Computed values

SevenNet-l3i5 (machine-learned potential) predicts that ordered CuIn0.5Al0.5Se2 in #164 has a VRH shear modulus G of 13.04 GPa, a Young's modulus (Voigt–Reuss–Hill average) of 36.07 GPa, a C11 of 59.13 GPa, a C12 of 31.17 GPa, a C13 of 39.79 GPa and a C33 of 183.8 GPa.